Q: What does RPBE//rev-vdW-DF2 give for the reaction CH3C(O)NC* → CH3CO* + CN* on Cu(111) (remark: not checked against measurements)?
A: The reaction energy relative to isolated adsorbed species, without coadsorbate interactions is 0.48 eV.

Q: What does rev-vdW-DF2 on r²SCAN+rVV10 geometries give for the reaction Si-C + HBr → Si-Br + H-C of one molecule with one Si-C bond in hydrogenated amorphous silicon carbonitride (a-SiCN:H, 39 at.% H, Si36N22C28H54 cell) (site-averaged over 3 representative bonds) (remark: the same calculation in r2SCAN+rVV10 missed its lab check on reaction energies; the glass is a bond-switching model; many such bonds gave no path)?
A: The energy change on reaction, starting from the free gas and the gas-free glass (negative when favoured) is 0.47 eV.

Q: What does RPBE//rev-vdW-DF2 give for the Ti(NH)_ads → Ti_ads + NH_ads step on the N/Ti-terminated TiN(100) surface (remark: this method puts whole depositions too far uphill)?
A: The reaction energy relative to isolated adsorbed species, without coadsorbate interactions is 1.93 eV.

Task: estimate the r²SCAN+rVV10//rev-vdW-DF2 result for the surface reaction SiH2N(C(CH3)(NCH(CH3)2))(CH(CH3)2)(ads) → iPr-amd(ads) + SiH2(ads) on the Co/Si termination of CoSi2(110) (iPr-amd: N,N'-diisopropylacetamidinate) (remark: not checked against measurements).
Answer: reaction energy relative to isolated adsorbed species, without coadsorbate interactions -0.28 eV